First-principles data

Zr3Al4C6 (space group R-3m, No. 166) | r2SCAN meta-GGA | intraband plasma frequency: 2.56 eV | root-mean-square Fermi velocity: 4.48 ×10⁵ m/s | ρ·λ: 38.2 ×10⁻¹⁶ Ω m² | min. plasma freq.: 0.85 eV | largest principal plasma frequency: 3.07 eV | electrical resistivity times electron mean free path (ρ·λ) for transport along the best axis: 26.8 ×10⁻¹⁶ Ω m²
CeOsSi (space group P4/nmm, No. 129) | r2SCAN meta-GGA | intraband plasma frequency: 2.22 eV | root-mean-square Fermi velocity: 2.04 ×10⁵ m/s | ρ·λ: 22.7 ×10⁻¹⁶ Ω m² | min. plasma freq.: 2.02 eV | largest principal plasma frequency: 2.31 eV | electrical resistivity times electron mean free path (ρ·λ) for transport along the best axis: 20.7 ×10⁻¹⁶ Ω m²
Pt3Zn2 (space group P4/mmm, No. 123) | r2SCAN meta-GGA | intraband plasma frequency: 6.53 eV | root-mean-square Fermi velocity: 7.89 ×10⁵ m/s | ρ·λ: 9.69 ×10⁻¹⁶ Ω m² | min. plasma freq.: 5.63 eV | largest principal plasma frequency: 6.93 eV | electrical resistivity times electron mean free path (ρ·λ) for transport along the best axis: 8.36 ×10⁻¹⁶ Ω m²
Zr2NiSb (space group P21/m, No. 11) | r2SCAN meta-GGA | intraband plasma frequency: 2.76 eV | root-mean-square Fermi velocity: 2.84 ×10⁵ m/s | ρ·λ: 19.6 ×10⁻¹⁶ Ω m² | min. plasma freq.: 1.77 eV | largest principal plasma frequency: 3.71 eV | electrical resistivity times electron mean free path (ρ·λ) for transport along the best axis: 11.2 ×10⁻¹⁶ Ω m²
YMgAu4Ga2 (space group R-3m, No. 166) | r2SCAN meta-GGA | intraband plasma frequency: 5.94 eV | root-mean-square Fermi velocity: 8.57 ×10⁵ m/s | ρ·λ: 12.6 ×10⁻¹⁶ Ω m² | min. plasma freq.: 4.84 eV | largest principal plasma frequency: 6.42 eV | electrical resistivity times electron mean free path (ρ·λ) for transport along the best axis: 11.2 ×10⁻¹⁶ Ω m²
Mg3Cu2Ga (space group Fd-3m, No. 227) | r2SCAN meta-GGA | intraband plasma frequency: 3.11 eV | root-mean-square Fermi velocity: 5.54 ×10⁵ m/s | ρ·λ: 32.5 ×10⁻¹⁶ Ω m²
Ca2Au6Ge (space group P-3m1) | r2SCAN meta-GGA | intraband plasma frequency: 5.10 eV | root-mean-square Fermi velocity: 8.06 ×10⁵ m/s | ρ·λ: 16.0 ×10⁻¹⁶ Ω m² | min. plasma freq.: 4.07 eV | largest principal plasma frequency: 5.55 eV | electrical resistivity times electron mean free path (ρ·λ) for transport along the best axis: 13.9 ×10⁻¹⁶ Ω m²
V5Au (space group Cmmm) | r2SCAN meta-GGA | intraband plasma frequency: 3.13 eV | root-mean-square Fermi velocity: 2.64 ×10⁵ m/s | ρ·λ: 14.1 ×10⁻¹⁶ Ω m² | min. plasma freq.: 2.80 eV | largest principal plasma frequency: 3.52 eV | electrical resistivity times electron mean free path (ρ·λ) for transport along the best axis: 10.8 ×10⁻¹⁶ Ω m²
Mg2PtAg (space group Pmmm) | r2SCAN meta-GGA | intraband plasma frequency: 7.36 eV | root-mean-square Fermi velocity: 10.8 ×10⁵ m/s | ρ·λ: 10.3 ×10⁻¹⁶ Ω m² | min. plasma freq.: 6.60 eV | largest principal plasma frequency: 7.83 eV | electrical resistivity times electron mean free path (ρ·λ) for transport along the best axis: 9.52 ×10⁻¹⁶ Ω m²
MgCrRu2 (space group P4/mmm) | r2SCAN meta-GGA | intraband plasma frequency: 4.42 eV | root-mean-square Fermi velocity: 3.73 ×10⁵ m/s | ρ·λ: 10.6 ×10⁻¹⁶ Ω m² | min. plasma freq.: 2.02 eV | largest principal plasma frequency: 5.22 eV | electrical resistivity times electron mean free path (ρ·λ) for transport along the best axis: 7.57 ×10⁻¹⁶ Ω m²
MnCoSi2 (space group P4/mmm) | r2SCAN meta-GGA | intraband plasma frequency: 4.03 eV | root-mean-square Fermi velocity: 6.55 ×10⁵ m/s | ρ·λ: 20.5 ×10⁻¹⁶ Ω m² | min. plasma freq.: 3.82 eV | largest principal plasma frequency: 4.42 eV | electrical resistivity times electron mean free path (ρ·λ) for transport along the best axis: 16.2 ×10⁻¹⁶ Ω m²
Sc2CrCo3 (space group P63/mmc, No. 194) | r2SCAN meta-GGA | intraband plasma frequency: 2.62 eV | root-mean-square Fermi velocity: 2.18 ×10⁵ m/s | ρ·λ: 17.4 ×10⁻¹⁶ Ω m² | min. plasma freq.: 2.03 eV | largest principal plasma frequency: 2.86 eV | electrical resistivity times electron mean free path (ρ·λ) for transport along the best axis: 15.1 ×10⁻¹⁶ Ω m²
La2Fe2Ge2N (space group C2/m, No. 12) | r2SCAN meta-GGA | intraband plasma frequency: 1.73 eV | root-mean-square Fermi velocity: 2.43 ×10⁵ m/s | ρ·λ: 43.3 ×10⁻¹⁶ Ω m² | min. plasma freq.: 1.46 eV | largest principal plasma frequency: 1.87 eV | electrical resistivity times electron mean free path (ρ·λ) for transport along the best axis: 38.3 ×10⁻¹⁶ Ω m²
CoNi2Pt6 (space group Fmmm) | r2SCAN meta-GGA | intraband plasma frequency: 6.61 eV | root-mean-square Fermi velocity: 5.43 ×10⁵ m/s | ρ·λ: 7.40 ×10⁻¹⁶ Ω m² | min. plasma freq.: 5.88 eV | largest principal plasma frequency: 6.99 eV | electrical resistivity times electron mean free path (ρ·λ) for transport along the best axis: 6.64 ×10⁻¹⁶ Ω m²
Tl3BiTe (space group P21/m, No. 11) | r²SCAN+rVV10 | intraband plasma frequency: 0.86 eV | root-mean-square Fermi velocity: 4.00 ×10⁵ m/s | ρ·λ: 289 ×10⁻¹⁶ Ω m² | min. plasma freq.: 0.73 eV | largest principal plasma frequency: 1.01 eV | electrical resistivity times electron mean free path (ρ·λ) for transport along the best axis: 216 ×10⁻¹⁶ Ω m²
CuZn3 (space group Cmcm, No. 63) | r2SCAN meta-GGA | intraband plasma frequency: 8.73 eV | root-mean-square Fermi velocity: 13.6 ×10⁵ m/s | ρ·λ: 8.98 ×10⁻¹⁶ Ω m² | min. plasma freq.: 8.62 eV | largest principal plasma frequency: 8.80 eV | electrical resistivity times electron mean free path (ρ·λ) for transport along the best axis: 8.75 ×10⁻¹⁶ Ω m²
Ca2PtGe (space group P21/m, No. 11) | r2SCAN meta-GGA | intraband plasma frequency: 2.52 eV | root-mean-square Fermi velocity: 4.54 ×10⁵ m/s | ρ·λ: 39.0 ×10⁻¹⁶ Ω m² | min. plasma freq.: 1.05 eV | largest principal plasma frequency: 4.01 eV | electrical resistivity times electron mean free path (ρ·λ) for transport along the best axis: 16.6 ×10⁻¹⁶ Ω m²
MgNi6Zn5 (space group Immm, No. 71) | r2SCAN meta-GGA | intraband plasma frequency: 5.74 eV | root-mean-square Fermi velocity: 7.42 ×10⁵ m/s | ρ·λ: 11.5 ×10⁻¹⁶ Ω m² | min. plasma freq.: 4.80 eV | largest principal plasma frequency: 7.25 eV | electrical resistivity times electron mean free path (ρ·λ) for transport along the best axis: 7.25 ×10⁻¹⁶ Ω m²
Fe2Ni3Pt (space group C2/m, No. 12) | r2SCAN meta-GGA | intraband plasma frequency: 5.20 eV | root-mean-square Fermi velocity: 4.24 ×10⁵ m/s | ρ·λ: 11.8 ×10⁻¹⁶ Ω m² | min. plasma freq.: 5.11 eV | largest principal plasma frequency: 5.30 eV | electrical resistivity times electron mean free path (ρ·λ) for transport along the best axis: 11.1 ×10⁻¹⁶ Ω m²
Zr10AlSnSb4 (space group I422) | r2SCAN meta-GGA | intraband plasma frequency: 2.50 eV | root-mean-square Fermi velocity: 3.06 ×10⁵ m/s | ρ·λ: 27.5 ×10⁻¹⁶ Ω m² | min. plasma freq.: 1.60 eV | largest principal plasma frequency: 3.69 eV | electrical resistivity times electron mean free path (ρ·λ) for transport along the best axis: 14.3 ×10⁻¹⁶ Ω m²
La4P3F (space group Cmmm, No. 65) | r²SCAN+rVV10 | intraband plasma frequency: 3.30 eV | root-mean-square Fermi velocity: 5.18 ×10⁵ m/s | ρ·λ: 24.8 ×10⁻¹⁶ Ω m² | min. plasma freq.: 3.17 eV | largest principal plasma frequency: 3.48 eV | electrical resistivity times electron mean free path (ρ·λ) for transport along the best axis: 23.3 ×10⁻¹⁶ Ω m²
Mg3RhPt2In3 (space group P-62m, No. 189) | r2SCAN meta-GGA | intraband plasma frequency: 4.73 eV | root-mean-square Fermi velocity: 6.71 ×10⁵ m/s | ρ·λ: 15.7 ×10⁻¹⁶ Ω m² | min. plasma freq.: 3.99 eV | largest principal plasma frequency: 5.06 eV | electrical resistivity times electron mean free path (ρ·λ) for transport along the best axis: 14.8 ×10⁻¹⁶ Ω m²
Pd3InSn2 (space group Cmcm, No. 63) | r2SCAN meta-GGA | intraband plasma frequency: 6.42 eV | root-mean-square Fermi velocity: 8.43 ×10⁵ m/s | ρ·λ: 11.2 ×10⁻¹⁶ Ω m² | min. plasma freq.: 5.38 eV | largest principal plasma frequency: 6.99 eV | electrical resistivity times electron mean free path (ρ·λ) for transport along the best axis: 9.66 ×10⁻¹⁶ Ω m²
Ba4PtCu3 (space group Pmm2, No. 25) | r2SCAN meta-GGA | intraband plasma frequency: 3.09 eV | root-mean-square Fermi velocity: 3.93 ×10⁵ m/s | ρ·λ: 22.5 ×10⁻¹⁶ Ω m² | min. plasma freq.: 2.08 eV | largest principal plasma frequency: 3.80 eV | electrical resistivity times electron mean free path (ρ·λ) for transport along the best axis: 16.9 ×10⁻¹⁶ Ω m²